Calculated properties

Formula  Case  Method  Result
(01-12) surface of α-AlF₃ at its pentacoordinate site  ligand transfer F* + TiCl4 → Cl* + TiFCl3, which hands Cl to a top Al atom (originally bonded to 5 F), 1.92 nm² supercell  r2SCAN+rVV10  ΔZPE_ads (before reaction) 0.03 eV
4H-SiC(000-1) with all other sites capped by H  reaction SiH4(g) → SiH3* + H* (dissociative adsorption) at two neighbouring top atoms (bare C and bare C), 0.98 nm² supercell  r2SCAN+rVV10  zero-point vibrational energy (ZPVE) correction to the adsorption energy of the reactant before it reacts 0.03 eV; change in zero-point energy from the separated reactants to the product 0.18 eV
bare β-Si3N4(0001)  reaction MeOH → OMe* + H* (dissociative adsorption), 1.50 nm² cell  r2SCAN+rVV10  ΔZPE of adsorption prior to reaction 0.09 eV; zero-point correction to the reaction energy (from the separated reactants to the product) 0.09 eV
clean Si(001)-2×1  reaction SiH4(g) → SiH3* + H* (dissociative adsorption; SiH3 goes to the Sb atom and H to the Si atom) at the two atoms of one dimer (bare Si and bare Sb), 2.36 nm² cell  r2SCAN+rVV10  zero-point vibrational energy (ZPVE) correction to the adsorption energy of the reactant before it reacts 0.02 eV
hydroxylated (101) surface of α-cristobalite SiO₂, 4.9 OH nm⁻², all single silanols  reaction O-AlMe(OiPr)* + O3 → O-AlMe(OCMe2-OOOH)* (oxidant's insertion; following O-H* + AlMe2(OiPr) → O-AlMe(OiPr)* + CH4; the grafted Al is bonded to one O and one OH of the surface), 1.63 nm² supercell  r2SCAN+rVV10  zero-point vibrational energy (ZPVE) correction to the adsorption energy of the reactant before it reacts 0.03 eV
bare c(4×4)β-reconstructed GaAs(001) surface  reaction Zn(CH3)2(g) → ZnCH3* + CH3* (dissociative adsorption) at the two atoms of one dimer (bare As and bare As), middle dimer of the dimer group, 1.28 nm² slab cell  r2SCAN+rVV10  zero-point vibrational energy (ZPVE) correction to the adsorption energy of the reactant before it reacts 0.03 eV
hydroxyl-terminated α-Al₂O₃(0001), 15.3 bridging OH per nm²  reaction O-SiMe3* + AlMe3 → O-AlMe2* + SiMe4 (inhibitor's displacement; following O-H* + SiMe3(NMe2) → O-SiMe3* + HNMe2; the grafted Si is bonded to one O of the surface), 1.37 nm² supercell  r2SCAN+rVV10  zero-point vibrational energy (ZPVE) correction to the adsorption energy of the reactant before it reacts 0.03 eV
Ir(111), with a quarter layer of O in fcc hollows (2×2)  etch step *Ir + *OH + HF(g) → *Ir-F + H2O(g) (HF turning OH into H2O; once the site has reacted with 1 HF), 1.02 nm² cell  r2SCAN+rVV10  ΔZPE_ads (before reaction) 0.06 eV; change in zero-point energy from the separated reactants to the separated products -0.01 eV
clean m-HfO₂(-111)  ligand transfer O* + Hacac → O-H* + acac*, which hands acac to a top Hf atom (originally bonded to 6 O), 1.31 nm² supercell  r2SCAN+rVV10  ΔZPE_ads (before reaction) 0.01 eV; ΔE_ZPE for the reaction, from isolated reactants to product 0.00 eV
HfF₄(100) facet  ligand transfer F* + TiCl4 → Cl* + TiFCl3, which hands Cl to a top Hf atom (originally bonded to 6 F), 1.52 nm² supercell  r2SCAN+rVV10  ΔZPE_ads (before reaction) 0.05 eV; change in zero-point energy from the separated reactants to the separated products 0.00 eV
Si(100)-(2×1), with one F on each dimer atom  etch step (*Si)2(*SiF)Si• + ClF3(g) → (*Si)2(*SiF)SiF + ClF2(g) (the dangling bond taking F from ClF3), 1.18 nm² cell  r2SCAN+rVV10  ΔZPE_ads (before reaction) 0.02 eV
MgCl₂(10-14) facet  ligand transfer Cl* + H(Me2amd) → Me2amd* + HCl (Me2amd = N,N'-dimethylacetamidinate), which hands Me2amd to a top Mg atom (originally bonded to 5 Cl), 1.56 nm² supercell  r2SCAN+rVV10  ΔZPE_ads (before reaction) 0.06 eV